PBEsol predicts that a (11-20)-oriented surface of Cu1 K1 Te1 (space group P63/mmc, #194) (8.8 Å film) has an ionization potential of 4.1 eV.
PBEsol predicts that a (11-20)-oriented surface of Bi2 O6 U1 (space group P-3m1, #164) (3.9 Å film) has an ionization potential of 6.2 eV.
LDA predicts that a (010)-cut slab of Mg1 Te1 (about 14 Å thick, with Se for the outermost Te) has an ionization potential of 5.8 eV.
BEEF-vdW gives a (100)-oriented surface of S1 Te2 Zn3 (space group Imm2, #44) (12.4 Å film) an ionization potential of 5.7 eV.